First-principles data

Crystal  Symmetry  System  Functional  Remark  Electron effective mass m* [m₀]
Mo₄Se₇S  -  atomically thin sheet, +1% in-plane biaxial strain  PW91  -  0.53
rhombohedral Mn₃SO₆  #146  -  GGA-PBE  -  0.38
rhombohedral Mg₃ZnO₄  #166  ε_biax = -2% in the (0001) plane  GGA-PBE  -  0.35
MoSe₂  -  atomically thin sheet, +1.5% in-plane biaxial strain  r2SCAN meta-GGA  -  0.45
zinc-blende AlP  #216  ε_biax = -0.8% in the (110) plane  GLLB-SC  doubtful  0.35
monoclinic Zn₂Ge₂AsP₃  #5  at a pressure of 4.5 GPa  r2SCAN meta-GGA  -  0.36
tetragonal Sr₃Ga₂O₅Cl₂  #139  -  DFT-LDA  -  0.35
orthorhombic Ba₃HfTi₂O₉  #35  -  rVV10  -  0.71
α-LiBO₂  -  at a pressure of 6 GPa  GLLB-SC  doubtful  1.90
hexagonal MoWTe₄  #187  -  rVV10  -  0.50
orthorhombic La₃TaO₇  #20  -  GGA-PBEsol  doubtful  1.28
Al5As4Sb  Cm  -  GGA-PBEsol  doubtful  0.32
BiBr  C2/m  -  r²SCAN+D4  -  0.22
monoclinic Al₄AsSb₃  #8  ε_biax = -0.75% in the (010) plane  GGA-PBEsol  doubtful  0.26
orthorhombic YSc₂N₃  #63  -  GGA-PBE  -  0.37
trigonal HfSiC₂  #156  ε_biax = -3% in the (0001) plane  GGA-PBE  -  0.99